{"formula": "orthorhombic Sr2ZrPbO6", "sg": "Pmna, No. 53", "xc": "MACE-MPA-0+D3(BJ) (machine-learned potential)", "volume [Å³/atom]": 14.6}
{"formula": "V2Al", "sg": "Fmmm", "xc": "DFT-r2SCAN", "formation energy [eV/atom]": -0.19}
{"formula": "tetragonal In3PSb2", "sg": "P4/mmm, No. 123", "xc": "DFT-PBEsol", "volume [Å³/atom]": 23.8}
{"formula": "monoclinic Nb2TaSiGe5", "sg": "C2, No. 5", "xc": "DFT-HSE06", "volume [Å³/atom]": 15.7}